| Formula | Space group | Case | Functional | Remark | Surface energy σ [J/m2] |
|---|---|---|---|---|---|
| ordered Hg0.5Zn0.5Se (010) | Cm, No. 8 | 8.3 Å film | r2SCAN+rVV10 | doubtful: it includes the strain energy of another functional's geometry | 0.39 |